Simulation summary

[HSE06-D3(BJ)] α-cristobalite SiO2(101) with 4.9 single silanols per nm², band of the antisymmetric Si-C stretch of CH3 bonded to Si (mixed with the motion of the slab's own bonds; rock of CH3 bonded to Si; 2 modes per cell) at the reacting site before the step O-SiMe3* + SiCl4 → O-SiCl3* + SiMe3Cl (earlier: SiMe3(NMe2) binds at O-H and loses NMe2 as HNMe2), 1.6 nm² cell: d_avg of the bonds involved in the stretching mode = 1.860 Å